Simulation summary

Ti3ReTe8 in P-6m2, at 0.5 GPa | rev-vdW-DF2 | density of states within about 0.4 eV of the Fermi level 0.623 states/eV per atom
ZrPtSi in P4222, +1% uniaxial strain along [100], other dimensions held | PBE | density of states within about 0.4 eV of the Fermi level 0.663 states/eV per atom
ScNbC2 in P4/mmm | r2SCAN | density of states within about 0.4 eV of the Fermi level 0.176 states/eV per atom
TaTiO$_4$ in Pmmm, #47 | PBEsol | density of states within about 0.4 eV of the Fermi level 0.500 states/eV per atom | spin polarisation near the Fermi level 16.78 % | largest spin moment on one atom 0.348 μB